Computed values

According to BEEF-vdW on rescaled rev-vdW-DF2 geometries, a chemisorbed atomic H layer on the Mo(111) surface (9.7 H atoms/nm²) (remark: the same calculation in rev-vdW-DF2 missed its lab check on pure metals) has a Ē_ads per H atom (½ H2(g) reference, negative = exothermic) of -0.42 eV.

According to BEEF-vdW on rescaled rev-vdW-DF2 geometries, atomic H adsorbed as a layer on the Sc-terminated (010) face of ScSi (axes c < a < b, 10.3 H atoms/nm²) (remark: the same calculation in rev-vdW-DF2 missed its lab check on pure metals) has a Ē_ads per H atom (½ H2(g) reference, negative = exothermic) of -0.01 eV.